First-principles data

r²SCAN0 run on BeSiF6 [R-3] finished: formation energy per atom = -3.44 eV atom⁻¹